Compound, Symmetry, Method, EST(h⁺) [eV], ε_STH − ε_VBM [eV]
CsGaSe2-mC16, C2/c, r2SCAN+rVV10, 0.17, 0.94
Ba₇YF₁₇, F4̄3m, r²SCAN, 1.67, 4.67